Calculated properties

When a neutral Y vacancy defect (Vac$_{Y}$) in rhombohedral Y$_8$SiTe$_3$Se$_3$ [No. 166] (Wyckoff position 6c at (0, 0, 0.26), Y-rich limit) is calculated with r2SCAN+rVV10, the unrelaxed E$_{form}$ is 1.17 eV.
We ran DFT-r2SCAN on a neutral P vacancy defect (Vac$_{P}$) in triclinic Rb$_2$Cu(H$_2$P$_2$O$_7$)$_2$·2H$_2$O [No. 2] (Wyckoff position 2i (0.25, 0.69, 0.76), P-rich limit) and found that its unrelaxed E$_{form}$ is 15.95 eV and its net moment change is -1 Bohr magnetons.
We ran DFT-r2SCAN on a neutral Pd vacancy in CaYPd4Al2 [P-6m2] (site 2h at 1/3 2/3 0.19, Pd-rich) and found that its unrelaxed E$_{form}$ is 1.84 eV and its net moment change is 0.0 Bohr magnetons.
When a neutral Pd vacancy in La7Pd3 [P63mc] (Pd-rich) is calculated with DFT-r2SCAN, the unrelaxed E$_{form}$ is 2.26 eV.
When a neutral Sn vacancy in Heusler Pd2TiSn [Fm-3m] (Sn-rich) is calculated with DFT-r2SCAN (remark: Another defect let the crystal relax to a form that is 5 meV per atom lower, so the crystal may be unstable, though in a metal so small a gain may come from the sampling of k-points), the unrelaxed E$_{form}$ is 2.66 eV and the net moment change is 0.0 Bohr magnetons.
We ran DFT-r2SCAN on a neutral Si vacancy defect (Vac$_{Si}$) in tetragonal ErPt$_2$Si$_2$ [No. 129] (Si-rich growth, Wyckoff site 2b at x = 0.75, y = 0.25, z = 0.5) and found that its unrelaxed E$_{form}$ is 1.32 eV and its ΔM$_{tot}$ (excluding 4f moments) is 0.0 Bohr magnetons.
We ran DFT-r2SCAN on a neutral S vacancy in Cu2GeS3 [Imm2] (site 2b at 0 0.5 0.26, S-rich) and found that its unrelaxed E$_{form}$ is 2.76 eV and its net moment change is 0.0 Bohr magnetons.
When a neutral O vacancy in In7GaO12 [C2/c] (site 8f at 0.13 0.37 0.04, O-rich) is calculated with DFT-r2SCAN, the unrelaxed E$_{form}$ is 4.35 eV and the net moment change is 0.0 Bohr magnetons.